DFT results

PBEsol ΔSCF on HSE06 geometries predicts that an O atom (bonded to 2 Si at 1.63 Å with an angle of 131°; 2.2 Å from the defect's centre; 0.8 Å into the 4H-SiC from the interface) at a Si vacancy (charge -1; spin moment 1 μB; 2.2 Å into the 4H-SiC from the interface) in a stack of SiO2 on 4H-SiC(11-20) (remark: atoms' shifts narrowly missed their lab check; one small model of the interface; includes a wider rearrangement of the stack; atoms move off their sites) has an O 1s initial-state shift referenced to the same atom without the defect of -0.61 eV and a screening part of the defect-induced O 1s core-level shift (same atom, with vs. without the defect) of -0.09 eV.